Simulation summary

According to r²SCAN, Pd-site Co in tetragonal Ni$_{6}$PdPt in P4/mmm (site fraction 1/4) has a substitution energy of -0.08 eV.
At the SG4 level, a neutral S vacancy (3-fold site) in PbCd5S2Se4 in Cm (36-atom cell, from the pure elements) (remark: doubtful: it includes the strain energy of another functional's geometry) shows an energy of formation of 2.35 eV.
According to r²SCAN, orthorhombic AuCa$_{3}$Pd$_{2}$ in Cmmm has a ΔE$_{f}$ of -0.73 eV atom⁻¹.
According to optB88-vdW, Li substituting for Zn in Mg6ZnAl in C2/m (1 in 4) (remark: doubtful: it includes the strain energy of another functional's geometry) has a substitution energy of -0.15 eV.
At the GGA-PBEsol level, a neutral N vacancy in monoclinic InNZr$_{4}$ in P2/m (supercell of 24 atoms) shows a density of states within about 0.4 eV of the Fermi energy of 0.843 states/eV per atom.
According to HSE06, Zr substituting for Ti in Co2TiO4 in Imma (1 in 4) (remark: not the ground state) has a calculated maximum gap around the Fermi energy of 2.510 eV, a calculated highest occupied to lowest unoccupied eigenvalue gap of 2.510 eV, a net spin magnetisation per cell of 24 Bohr magnetons and a highest spin moment of any atom of 2.678 Bohr magnetons.
According to HSE06, the (100) surface of Ta5Ga3 in I4/mcm (10.2 Å film) has a WF of 4.44 eV.
According to r²SCAN, a (100) slab of tetragonal ordered Ba$_{0.5}$Ca$_{0.5}$Te$_{2}$ in P4/nbm (thickness t = 6.9 Å) has a γ$_{surf}$ of 0.39 J/m^2.
At the PBEsol+DMFT level, a (11$\bar{2}$0) slab of rhombohedral As$_{2}$CrLa in R$\bar{3}$m (thickness t = 6.0 Å) shows a largest long-lived d-shell local moment in the paramagnetic state of 3.964 Bohr magnetons and a largest instantaneous d-electron local moment of 4.110 Bohr magnetons.
According to HSE06, As-site Bi in tetragonal As$_{2}$CuGa$_{3}$Te$_{2}$ in P$\bar{4}$m2 (site fraction 1/8) (remark: doubtful: it includes the strain energy of another functional's geometry) has a substitution energy of 1.08 eV.
According to r²SCAN, a neutral Rh vacancy in NiRhF6 in R-3 (32-atom cell) has a net spin magnetisation per cell of 9 Bohr magnetons and a highest spin moment of any atom of 1.816 Bohr magnetons.
According to r²SCAN, a neutral As-on-Al antisite (site 7 of 7) in Al7P4As2Sb in R3m (56-atom cell, from the pure elements) has an energy of formation of 2.78 eV.
At the HISS level, a (100) slab of orthorhombic Pd$_{3}$Ta in Pmmn (thickness t = 11.3 Å) shows a WF of 4.73 eV.
According to vdW-DF-C09, a neutral Sn vacancy (8-fold site) in CsRb3Cd2Sn2 in Pm (32-atom cell) has a highest spin moment of any atom of 0.000 Bohr magnetons.
According to GGA-PBEsol, the (100) surface of RhPdAs in P4/nmm (5.8 Å film) has a γ$_{surf}$ of 1.49 J/m^2.
According to GGA-PBEsol, a (110) slab of monoclinic Hf$_{2}$N$_{5}$VZr$_{2}$ in C2/m (thickness t = 11.9 Å) has a calculated band gap E$_{g}$ of 0.00 eV.